Calculated properties

With MACE-MPA-0 (machine-learned potential), we obtain for tetragonal ZrRuIr2 (P4/mmm, No. 123) a lowest ω_opt(Γ) (< 0 if imaginary) of 72.58 1/cm.

Calculations on CaCr2In4 (I4/mmm) with DFT (PBEsol) (remark: not the ground state) yield a lowest ω_opt(Γ) (< 0 if imaginary) of 58.59 1/cm.

With r2SCAN meta-GGA, we obtain for trigonal Co2Al3 (P-3m1, No. 164) a lowest ω_opt(Γ) (< 0 if imaginary) of 207.7 1/cm.

With PET-OMat-S (machine-learned potential), we obtain for MgY2Ag (P4/mmm) a lowest ω_opt(Γ) (< 0 if imaginary) of 84.89 1/cm.

With PET-MAD-S 1.6 (machine-learned potential), we obtain for rhombohedral Al4As3Sb (R3m, No. 160) a lowest ω_opt(Γ) (< 0 if imaginary) of 49.96 1/cm.

Calculations on tetragonal Mn5MoSi2 (P-4m2, No. 115) with PET-OMat-S (machine-learned potential) yield a lowest ω_opt(Γ) (< 0 if imaginary) of 157.6 1/cm.

With DFT (PBEsol), we obtain for tetragonal Na2CdSiS4 (I-42m, No. 121) a lowest ω_opt(Γ) (< 0 if imaginary) of 59.38 1/cm, a ⟨ε_∞⟩ of 4.353, a directionally averaged long-wavelength refractive index of 2.086 and a double refraction (n_e − n_o) of -0.249.

Calculations on tetragonal Y4BiS3 (I4/mmm, No. 139) with HSE06 hybrid DFT yield a lowest ω_opt(Γ) (< 0 if imaginary) of 49.26 1/cm.

Calculations on Sn7S5SeTe (R3m) with MACE-MPA-0 (machine-learned potential) yield a lowest ω_opt(Γ) (< 0 if imaginary) of -45.21 1/cm.

With DFT (PBEsol), we obtain for tetragonal NaBeBi (P4/nmm, No. 129) a lowest ω_opt(Γ) (< 0 if imaginary) of -31.06 1/cm.

Calculations on triclinic C16H10O4S10 (P-1, No. 2) with rVV10 yield a lowest ω_opt(Γ) (< 0 if imaginary) of 29.42 1/cm.

With MACE-MPA-0 (machine-learned potential), we obtain for orthorhombic HfNb2Mo (Immm, No. 71) a lowest ω_opt(Γ) (< 0 if imaginary) of 121.4 1/cm.

With MACE-MPA-0 (machine-learned potential), we obtain for monoclinic BiSbTe3 (Cc, No. 9) a lowest ω_opt(Γ) (< 0 if imaginary) of 28.58 1/cm.

Calculations on cubic RbNaMnH6 (F-43m, No. 216) with WC yield a lowest ω_opt(Γ) (< 0 if imaginary) of -258.7 1/cm.

With PET-OMat-S+D3(BJ) (machine-learned potential), we obtain for tetragonal AgNaIn2Te4 (I-4, No. 82) a lowest ω_opt(Γ) (< 0 if imaginary) of 17.01 1/cm.

With HSE06 hybrid DFT, we obtain for cubic VRuFeIn (F-43m, No. 216) a lowest ω_opt(Γ) (< 0 if imaginary) of 180.4 1/cm.

Calculations on tetragonal Ti4RuAu (P4/mmm, No. 123) with PET-OMat-S (machine-learned potential) yield a lowest ω_opt(Γ) (< 0 if imaginary) of 71.71 1/cm.

With AM05, we obtain for tetragonal CsRbBa2P2 (P-4m2, No. 115) a lowest ω_opt(Γ) (< 0 if imaginary) of 38.29 1/cm.

Calculations on orthorhombic PbCd2SSe2 (Imm2, No. 44) with DFT (PBEsol) yield a lowest ω_opt(Γ) (< 0 if imaginary) of 20.62 1/cm.

With SevenNet-l3i5 (machine-learned potential), we obtain for cubic Ru7Co (Fm-3m, No. 225) a lowest ω_opt(Γ) (< 0 if imaginary) of 62.45 1/cm.

Calculations on monoclinic In2Al3AsSb4 (Cm, No. 8) with PET-OMat-S+D3(BJ) (machine-learned potential) yield a lowest ω_opt(Γ) (< 0 if imaginary) of 36.38 1/cm.

With DFT (PBEsol), we obtain for orthorhombic MnRhNiAl (Pmmm, No. 47) a lowest ω_opt(Γ) (< 0 if imaginary) of 162.0 1/cm.

With GFN1-xTB (tight binding), we obtain for tetragonal In2PAs (P-4m2, No. 115) a lowest ω_opt(Γ) (< 0 if imaginary) of 33.28 1/cm.

Calculations on CaV2O6 (P-31m) with CHGNet 0.3.0 (machine-learned potential) yield a lowest ω_opt(Γ) (< 0 if imaginary) of -195.0 1/cm.

Calculations on rhombohedral MgTi3Fe4 (R-3m, No. 166) with EAM (force field) yield a lowest ω_opt(Γ) (< 0 if imaginary) of 124.1 1/cm.

With DFT (PBEsol), we obtain for tetragonal ZrTiNi2Si2 (P-4m2, No. 115) a lowest ω_opt(Γ) (< 0 if imaginary) of 163.5 1/cm.

With MACE-MPA-0 (machine-learned potential), we obtain for rhombohedral CdHg3S2Te2 (R3m, No. 160) a lowest ω_opt(Γ) (< 0 if imaginary) of 19.05 1/cm.

Calculations on tetragonal Ni4GeSi3 (P4mm, No. 99) with DFT (PBEsol) yield a lowest ω_opt(Γ) (< 0 if imaginary) of 55.61 1/cm.

Calculations on Al4N2AsSb (P3m1) with MACE-MPA-0 (machine-learned potential) yield a lowest ω_opt(Γ) (< 0 if imaginary) of 20.99 1/cm.

With MACE-MPA-0 (machine-learned potential), we obtain for orthorhombic Ca2Al2O5 (Immm, No. 71) a lowest ω_opt(Γ) (< 0 if imaginary) of -86.95 1/cm.

With DFT (PBEsol), we obtain for Ca2ZnO3 (P-3m1) a lowest ω_opt(Γ) (< 0 if imaginary) of 89.08 1/cm, a ⟨ε_∞⟩ of 4.305, a directionally averaged long-wavelength refractive index of 2.075 and a double refraction (n_e − n_o) of -0.044.

With PET-OMat-S (machine-learned potential), we obtain for Ba4PtPd (C2/m) a lowest ω_opt(Γ) (< 0 if imaginary) of 34.97 1/cm.